Computed values

Task: estimate the PBEsol ΔSCF on r2SCAN geometries result for Nb on Ga's site in InGaZnO4 in P2/m (Ga and Zn ordered in rows, charge +2, atom: Ga with 4 O at 1.85 to 1.90 Å, 3.3 Å from the defect) (remark: such values missed their lab check, which had only other elements).
Answer: core-level Ga 2p binding-energy shift (relative to the perfect crystal) 0.85 eV

Q: What does r2SCAN+rVV10//rev-vdW-DF2 give for the Ir(111) surface reaction step IrCl₃(s) + SiH₃(s) → IrCl₂(s) + SiH₃Cl(s), with (s) denoting an adsorbed surface species (remark: this method puts whole depositions too far uphill; a bond is so stretched that an adsorbate may be little more than its pieces)?
A: The reaction energy (each species adsorbed separately) is 0.71 eV.

Task: estimate the rev-vdW-DF2 result for Co(CH2CCH2)(CO) adsorbed on Co(0001) (remark: this method missed its lab check).
Answer: formation energy (against Co(s), CH4(g), H2O(g) and H2(g)) 4.32 eV

Task: estimate the LAK on r2SCAN geometries result for an In atom (with a share of the trapped electrons; neighbours O at 2.15, 2.23, 2.24, 2.27 and 2.31 Å; nearest metal In at 2.79 Å; 1.99 Å from the defect) at an O vacancy (charge 0; the missing O was bonded to 3 In and 1 Ga; nearest metals In at 1.7 Å, In at 2.0 Å, Ga at 2.2 Å, In at 2.7 Å and Ga at 3.3 Å) in amorphous ternary oxide containing indium and gallium in a mole ratio of 2 to 1 (remark: such values missed their lab check, which had only other elements; a learned potential made the glass; includes a lasting rearrangement of the glass).
Answer: quadrupole coupling C_Q of ¹¹⁵In -135 MHz and field-gradient asymmetry η 0.49

Q: What does transition-state theory on r2SCAN+rVV10 give for the reaction C6H11O* + H2O → C6H12O + OH* at a full inhibitor layer of 3-hexyne (bound by hexyne + H* → C6H11*; 2.7 per nm²) on amorphous TiO2 with 4.1 OH per nm² (1.46 nm² cell, gas at 10 Pa) (remark: this method missed its lab check on layers' densities and losses; one patch of a glass that a learned potential made)?
A: The log10 of the rate constant of desorption of the gaseous product in s⁻¹ (250 °C) is 12.6 and the log10 of the reaction probability per collision (250 °C) is -4.4.

Task: estimate the transition-state theory on r2SCAN+rVV10 result for tetrakis(dimethylamido)titanium adsorbed on methylated amorphous SiO₂ with 2.8 Si-CH₃/nm² and 1.4 OH/nm² (model of SiOCH) (1.45 nm² slab cell, gas phase at 10 Pa) (remark: not checked against measurements; one patch of a glass that a learned potential made; the slab may have a lower form).
Answer: log10 of the equilibrium fractional coverage by the intact molecule, ignoring reactions (250 °C) -6.8

Task: estimate the ωB97M(2) with measured sublimation enthalpies and rev-vdW-DF2's formation energy of the solid result for the reaction MoO2Br2(g) + 5/3 Si3H8(g) → MoSi2(s) + SiBr2(g) + 2 SiO(g) + 20/3 H2(g) (remark: the same calculation in ωB97M-V missed its lab check).
Answer: reaction enthalpy at 298 K 0.05 eV

Q: What does r2SCAN+rVV10 give for a 5-atom Ti cluster on CH₃-terminated Si(111), with one CH₃ per top-layer Si atom (lowest-energy structure found, unreacted with the surface) (remark: this method missed its lab check; may include a change of the surface itself; rests on an intact structure that is metastable against reacting with the surface)?
A: The energy per atom relative to the bulk metal is 2.58 eV, the binding energy per atom against free atoms (positive if bound) is 2.30 eV and the energy to split into adsorbed clusters of 3 and 2 atoms is 3.29 eV.

Q: What does r2SCAN+rVV10 give for Hf₀.₅Zr₀.₅O₂:Ga (Pca2₁, 18.8% cation-site substitution, 4.69% of O sites vacant for charge balance) (no applied stress, one quasirandom Hf₁₃Zr₁₃Ga₆O₆₁ supercell, single-domain homogeneous reversal, Pbcm-mediated, O crossing from one side of the cation planes to the other)?
A: The volume per cation site (at the transition state) is 31.96 Å³ and the calculated band gap (at the transition state) is 3.67 eV.

Q: What does r2SCAN+rVV10 give for the reaction RuCp2 → C10H9Ru* + H* (dissociative adsorption) on bare Pt(111) (1.07 nm² cell) (remark: its electronic state is in doubt; the saddle covers only a later part of the step)?
A: The zero-point correction to the activation barrier (from the start of the path) is -0.06 eV and the zero-point correction to the transition-state energy (relative to the separated reactants) is -0.22 eV.

Q: What does rev-vdW-DF2 give for MeSH adsorbed on TiN(111), with a full layer of O in the places of the next N (intact molecule, surface coverage 1.08 nm^-2) (remark: an idealized termination)?
A: The shortest bond from adsorbate S to surface Ti is 2.70 Å.

Task: estimate the r2SCAN on HSE06 geometries result for N replacing O (NO) in wurtzite zinc monoxide in P6₃mc (charge +2, spin 1/2, about Cs symmetry, nucleus: N with 1 O at 1.36 Å and 3 Zn at 1.93 to 2.13 Å, part of the defect and with the most spin) (remark: this charge is never the stable one; in a test radical the isotropic part was over 25% off the all-electron value).
Answer: isotropic ¹⁴N hyperfine coupling a 36.2 MHz and axial ¹⁴N hyperfine coupling b (A∥ = a + 2b) 26.8 MHz

Task: estimate the HSE06 result for defect complex of an oxygen vacancy and an added fluorine atom near the a-HfO₂/a-In₂O₃ heterointerface (2.0 Å deep in a-HfO₂, measured from interface 1) (remark: one site in one model).
Answer: net spin moment (charge state +1) 0.00 μB, length of the F atom's shortest bond, to In (charge state +1) 2.209 Å and intrinsic atomic orbital (IAO) charge of the F atom (charge state +1) -0.52 e

Task: estimate the r2SCAN+rVV10 result for the monoclinic polymorph of ZrO₂ (space group P21/c) (pinned to the (011) surface mesh of the polar phase at -1% biaxial strain, own lowest-energy film orientation) (remark: not checked against measurements).
Answer: calculated band gap 4.43 eV

Task: estimate the DD-r2SCAN result for Si replacing Hf (SiHf) in baddeleyite-type hafnium dioxide (total magnetic moment 1 μB for q = +1 and 0 μB for q = 0) (remark: such values missed their lab check).
Answer: vertical emission energy if radiative (electron capture at charge +1) 3.81 eV

Task: estimate the rev-vdW-DF2 result for NO adsorbate on a clean CoSi₂(111) substrate ending in a Si/Co/Si trilayer (intact molecule, surface coverage 0.91 nm^-2) (remark: not checked against measurements).
Answer: adsorption energy (negative if bound) -2.06 eV

Task: estimate the RPBE//rev-vdW-DF2 result for the reaction Mo(N(CH3)2)3(NH3)* → Mo(N(CH3)2)3* + NH3* on Mo/N-terminated β-Mo2N(001).
Answer: activation barrier from the adsorbed reactant 0.27 eV

Q: What does RPBE on rescaled r2SCAN geometries give for an unsupported nanowire of diameter 1.09 nm with its axis along [110], made of elemental tantalum (Ta) in Im-3m (24-atom repeat unit) (remark: not checked against measurements)?
A: The excess energy over the bulk crystal (0 K) is 1.061 eV/atom and the excess energy per nominal surface area (0 K) is 2.51 J/m².

Task: estimate the B3LYP-D4/C-PCM with no outer waters result for aqueous [Zr(C2H4NO2)2(OH)2(H2O)] (capped octahedral, singlet, ligand bound by 2 amine N and 2 carboxyl O; ligand, in any protonation state: glycinate).
Answer: highest harmonic wavenumber 3824 cm-1

Q: What does r2SCAN+SOC + Boltzmann transport with a constant relaxation time give for CsCl-type LuHg in Pm-3m (r²SCAN geometry) (remark: the same calculation in r2SCAN missed its lab check on Hall coefficients for a constant mean free path)?
A: The ordinary weak-field Hall coefficient at 295 K (negative if electron-like) is -0.544 ×10⁻¹⁰ m³/C.

Q: What does a mean-field microkinetic model on RPBE//rev-vdW-DF2 (worse than guessing on published processes) give for thermally activated (plasma-free) ALD of CoSi on CoSi(100) exposing both Co and Si, half-cycles in the order Co₂(CO)₈, SiH₂Cl₂ (doses: 10 Pa for 2 s then 100 Pa for 10 s, with 5 s purges) (remark: this model missed its lab check; growth from the precursor alone may be false; the model has no sink for the precursor's carbon, so any that stays limits growth; some by-products' volatility is assumed; unlimited, CVD-like growth from an endless supply of gas, off the film's composition, with solid C favoured)?
A: The net Co growth per cycle (400 °C) is 150000 atoms/nm² and the net Si growth per cycle (400 °C) is 3500 atoms/nm².

Q: What does r²SCAN give for Cu replacing N (CuN) in TiAlN₂ in I4₁/amd (alloy with an ordered atomic arrangement)?
A: The Bader charge of Cu is -1.65 e, the magnetic moment of Cu is 0.0 μB, the relaxation volume is 11.5 Å³, the shortest Cu-Ti distance is 2.19 Å and the shortest Cu-Al distance is 2.24 Å.

Task: estimate the r2SCAN on r2SCAN+rVV10 geometries result for a surface Al atom (bonded to 6 Ni and 2 Al, and to N of the adsorbate; 0.2 Å above the adsorbate-free surface's top heavy atom) beside intact adsorbed MeNH2 on bare NiAl(110) (coverage 1.08 per nm²).
Answer: Bader charge of Al (ground state) 1.76 e and Bader charge of Al (with the core hole, counting its charge) 0.35 e

Task: estimate the r²SCAN result for Ru_Al at the RuAl(110)//Ti(0001) CSL interface (one antisite atom per 1.26 nm², matched at 10:18 surface cells, rotated by 5.3°, Ti strained by -2.2% and -4.2%) (remark: this method missed its lab check; an idealized interface, with no sites tried inside the Ti; a lower structure may exist; a lower, rearranged form isn't counted; the conductor would break within itself first).
Answer: Rice-Wang change in the work of separation per antisite atom (negative if embrittling) (antisite atom on the RuAl fracture surface) 0.37 eV and change in the work of separation per area (antisite atom on the RuAl fracture surface) 0.05 J/m²

Task: estimate the r²SCAN result for an N dangling bond (backed by two Al and one Ga) near the interface of SiO2 on the polar faces of Al0.25Ga0.75N (1.0 Å into the Al0.25Ga0.75N from interface 2, the N face, (000-1), of Al0.25Ga0.75N against SiO2, Fermi level at the VBM of Al0.25Ga0.75N, against H2 molecules) (remark: one site in one model; not checked against measurements).
Answer: formation energy from the H-passivated site (charge 0) 2.43 eV and formation energy from the H-passivated site (charge -1) 3.70 eV

Q: What does r2SCAN+rVV10 give for wz-AlN with a cation-site Gd concentration of 8.33% ((0001) film, -2% epitaxial strain, one Al₄₄Gd₄N₄₈ SQS supercell, single-domain state)?
A: The clamped-ion piezoelectric constant e33 is -0.59 C/m², the internal-strain part of the piezoelectric constant e33 is 1.81 C/m² and the clamped-ion elastic constant C33 is 473 GPa.

Task: estimate the scalar-relativistic Hartree-Fock result for an isolated system of one neutral carbon atom and one neutral germanium atom (ΔE = E_pair − ΣE_atom, lowest electronic state identified) (remark: not checked against measurements).
Answer: interaction energy (0.4 Å apart) 790.9 eV, interaction energy (0.45 Å apart) 559.2 eV, interaction energy (0.5 Å apart) 402.1 eV, interaction energy (0.6 Å apart) 220.5 eV, interaction energy (0.7 Å apart) 129.7 eV and interaction energy (0.8 Å apart) 80.01 eV

Q: What does r2SCAN-D4//ωB97X-D3(BJ) give for the gas-phase dissociation Hf(NCO)3 → Hf(NCO)2 + NCO (remark: not checked against measurements)?
A: The bond dissociation energy at 0 K is 5.48 eV.

Task: estimate the optB88-vdW//rev-vdW-DF2 result for Co(tmeda)Cl2 adsorbed on Al/Co-terminated CoAl(110) (tmeda: tetramethylethylenediamine) (remark: the same calculation in rev-vdW-DF2 missed its lab check on binding energies; some starts fell apart, so it may be short-lived).
Answer: harmonic free energy of adsorption at 10 Pa (200 °C) -0.55 eV, harmonic free energy of adsorption at 10 Pa (300 °C) -0.25 eV and harmonic free energy of adsorption at 10 Pa (400 °C) 0.05 eV

Task: estimate the r²SCAN result for the Σ27 (115)[1-10] symmetric tilt grain boundary in rock-salt TaC (remark: not checked against measurements).
Answer: grain boundary energy 2.093 J/m² and excess volume per area 0.52 Å

Q: What does HISS give for V_O near the a-HfO₂/a-InGaZn₄O₇ interface (6.7 Å from interface 1 in a-InGaZn₄O₇, coordinated by 2 Ga and 1 Zn) (remark: one site in one model; not converged with the cell's size; a lower structure may be missing; the same calculation in HSE06 missed its lab check)?
A: The effective correlation energy U (charge +1) is -2.38 eV.

Q: What does r²SCAN give for the antipolar Pbca phase of HfO₂ with 12.5% Ti substitution on the cation sublattice (zero pressure, one Hf₂₈Ti₄O₆₄ SQS) (remark: not checked against measurements)?
A: The shortest edge of the pseudocubic cell is 4.968 Å, the middle edge of the pseudocubic cell is 5.034 Å and the longest edge of the pseudocubic cell is 5.197 Å.